{"formula": "AgCu₅Sn₂", "sg": "Pmm2", "case": "Li substitutional on Ag (LiAg), site fraction 1/4", "xc": "vdW-DF-C09", "density of states within about 0.4 eV of the Fermi level [states/eV per atom]": 0.258}
{"formula": "Li₄Au₂GaPb", "sg": "R3m", "case": "In substitutional on Pb (InPb), site fraction 1/4", "xc": "DFT (PBE)", "density of states within about 0.4 eV of the Fermi level [states/eV per atom]": 0.291}
{"formula": "HgMnO₃", "sg": "Pm3̄m", "case": "neutral Mn vacancy defect (VMn), 40-atom host supercell", "xc": "DFT (PBE)", "remark": "doubtful", "density of states within about 0.4 eV of the Fermi level [states/eV per atom]": 0.548, "spin polarisation near the Fermi level [%]": 60.49}
{"formula": "Chevrel-phase Mo₆InSe₈", "case": "B substitutional on Se (BSe) (3-fold site), site fraction 1/16", "xc": "WC", "density of states within about 0.4 eV of the Fermi level [states/eV per atom]": 0.517}